Simulation summary

According to CCSD(T)//ωB97X-D3(BJ), the gas-phase dissociation Me2S → CH3SCH2 + H (parent molecule: dimethyl sulfide) (remark: not checked against measurements) has an energy required to break the bond at T = 0 K of 3.97 eV.
According to CCSD(T)//ωB97X-D3(BJ), the RuH + H channel of gas-phase RuH₂ dissociation (remark: not checked against measurements) has an energy required to break the bond at T = 0 K of 2.62 eV.
At the ωB97M-V//ωB97X-D3(BJ) level, the reaction PH(OH)(g) → PH(g) + OH(g) (remark: not checked against measurements) shows an energy required to break the bond at T = 0 K of 3.86 eV.
At the PBE0-D3(BJ)//ωB97X-D3(BJ) level, the Mo(O)H + O channel of gas-phase MoO₂H dissociation (remark: not checked against measurements) shows an energy required to break the bond at T = 0 K of 6.24 eV.
According to PBE0-D3(BJ)//ωB97X-D3(BJ), the CF₃C + O channel of gas-phase CF₃CO dissociation (parent molecule: trifluoroacetyl radical) (remark: not checked against measurements) has an energy required to break the bond at T = 0 K of 8.12 eV.
According to r²SCAN-D4//ωB97X-D3(BJ), the gas-phase dissociation Ge(iPr)Cl3 → GeCl3 + iPr (remark: not checked against measurements) has an energy required to break the bond at T = 0 K of 2.82 eV.
According to r²SCAN-D4//ωB97X-D3(BJ), the gas-phase dissociation [TaCl5]2 → TaCl5 + TaCl5 (remark: not checked against measurements) has an energy required to break the bond at T = 0 K of 0.61 eV.
At the r²SCAN-D4//ωB97X-D3(BJ) level, the RhCl₂ + F channel of gas-phase RhFCl₂ dissociation (remark: not checked against measurements) shows an energy required to break the bond at T = 0 K of 3.34 eV.